{"formula": "ZnCe2", "sg": "C2/c", "xc": "r2SCAN", "calculated density [g/cm3]": 7.83, "ΔE vs. competing phases [meV atom⁻¹]": 17, "E_coh per atom [eV per atom]": 3.30, "DOS(EF) [per eV per atom]": 1.39}
{"formula": "CuSbSe", "sg": "Pmn21", "xc": "r2SCAN", "calculated density [g/cm3]": 6.84, "ΔE vs. competing phases [meV atom⁻¹]": 62, "E_coh per atom [eV per atom]": 3.09, "DOS(EF) [per eV per atom]": 0.34}